DFT results

Mg4Zn3O7 in Imm2 (+3% biaxial strain in the (010) plane) was studied in rigid-ion Morse (force field), where its strain energy equals 15.20 meV atom⁻¹ and its average in-plane normal stress (+ tensile, − compressive) equals 8.025 GPa.
Within PET-OMAD-S+D3(BJ) (machine-learned potential), Sc5In2GaN8 in Cm (under uniaxial strain of +1.5% in the [100] direction, other dimensions fixed) is found to have a strain energy of 3.050 meV atom⁻¹ and a tension-positive uniaxial stress of 5.852 GPa.
InAl3O6 in Cm (-0.5% biaxial strain in the (001) plane) was studied in DFT-PBE, where its strain energy equals 0.543 meV atom⁻¹ and its average in-plane normal stress (+ tensile, − compressive) equals -1.618 GPa.
Within PET-OMat-S (machine-learned potential), IrCuAl2 in P4/mmm (-3% isotropic strain within the (100) plane) is found to have a strain energy of 11.97 meV atom⁻¹ and an average in-plane normal stress (+ tensile, − compressive) of -2.717 GPa.
Mn2FeNi9 in Cmmm (-2% isotropic strain within the (001) plane) was studied in MEAM (force field), where its strain energy equals 6.499 meV atom⁻¹ and its average in-plane normal stress (+ tensile, − compressive) equals -4.750 GPa.
RuIn3 in P42/mnm (-3% axial strain in the [110] direction) was studied in DFT-PBE, where its strain energy equals 8.584 meV atom⁻¹ and its tension-positive uniaxial stress equals -3.995 GPa.
trigonal tellurium in P3221 (-1% axial strain in the [1-100] direction) was studied in r2SCAN+D4, where its strain energy equals 0.237 meV atom⁻¹ and its tension-positive uniaxial stress equals -0.188 GPa.
Within DFT-PBEsol, ferroelectric LiTaO3 in R3c (-4.5% biaxial strain in the (0001) plane, other dimensions held) is found to have a strain energy of 44.58 meV atom⁻¹ and an average in-plane normal stress (+ tensile, − compressive) of -16.00 GPa.